{"formula": "Cu2ZrGeS4", "sg": "C2/m", "case": "element: Cu, temperature: 600, vacancies: 0", "xc": "PET-MAD corrected by r²SCAN, by classical dynamics", "Ea for Cu diffusion (perfect lattice, DFT-corrected MLIP-MD) [eV]": 0.40}